Formula & Space group & System & Theory & Remark & Formation energy per atom [eV per atom] \\
\hline
AlB$_2$P$_2$As & I$\bar{4}$m2, no. 119 & - & PBEsol+D3(BJ) & doubtful: it includes the strain energy of another functional's geometry & -0.1 \\
Ga$_2$AlB$_2$P$_5$ & Cm, no. 8 & - & r²SCAN & - & -0.4 \\
La$_4$PtNi$_3$ & Pmm2, no. 25 & - & r²SCAN & - & -0.5 \\
CdZn$_5$Te$_6$ & Cm, no. 8 & - & LDA & doubtful: it includes the strain energy of another functional's geometry & -0.4 \\
palmierite-type Ba$_3$Nb$_2$O$_8$ & - & - & SevenNet-l3i5+D3(BJ) (machine-learned potential) & - & -2.9 \\
ordered MgS$_{0.6}$Se$_{0.4}$ & Immm, no. 71 & - & MS2 & doubtful: it includes the strain energy of another functional's geometry & -1.5 \\
ordered Sn$_{0.75}$Si$_{0.25}$Se$_2$ & C222, no. 21 & - & r²SCAN & - & -0.2 \\
K$_6$H$_4$ClF & C2/m, no. 12 & - & LDA & doubtful: it includes the strain energy of another functional's geometry & -1.0 \\
Ga$_4$AlPSb$_4$ & R3m, no. 160 & - & LDA & doubtful: it includes the strain energy of another functional's geometry & -0.2 \\
Mo2RhNi & I4/mmm & - & GGA-PBEsol & - & -0.1 \\
Cu$_2$AlFeS$_4$ & I$\bar{4}$, no. 82 & - & GGA-PBEsol & - & -0.6 \\
HfZrTi$_6$Mn$_4$ & I4/mmm, no. 139 & - & HSE & - & 0.3 \\
CaAgP & P-62m & - & r²SCAN & - & -0.9 \\
MnCdAl$_4$O$_8$ & F$\bar{4}$3m, no. 216 & - & HSE & - & -2.7 \\
Al2S2Se & I41md & - & PET-OMat-S (machine-learned potential) & - & -1.0 \\
Sr$_2$Pb$_2$SiGe & Pmn2$_1$, no. 31 & - & GGA-PBEsol & - & -0.3 \\
SrGe$_2$P$_2$ & R$\bar{3}$m, no. 166 & free-standing 2D crystal, 1-layer slab & rVV10 & - & -0.4 \\
Ca$_3$Zn$_5$Ru$_2$O$_{12}$ & R32, no. 155 & - & SevenNet-l3i5 (machine-learned potential) & - & -1.5 \\
Pt$_6$Ag$_2$Zn & Fmmm, no. 69 & - & LDA & doubtful: it includes the strain energy of another functional's geometry & -0.1 \\
Sc$_2$Ga$_3$AlN$_6$ & C2/m, no. 12 & - & HSE & - & -0.9 \\
InGa$_2$P$_2$Sb & Imm2, no. 44 & - & WC & doubtful: it includes the strain energy of another functional's geometry & -0.2 \\
Ba$_2$IrRh$_3$Ga$_{10}$ & Cm, no. 8 & - & HSE & - & -0.7 \\
TaW$_2$Mo$_5$ & P4$_2$/mmc, no. 131 & - & rev-vdW-DF2 & doubtful: it includes the strain energy of another functional's geometry & -0.1 \\
AgSn$_2$As$_3$ & Cc, no. 9 & - & PET-OMat-S (machine-learned potential) & - & 0.0 \\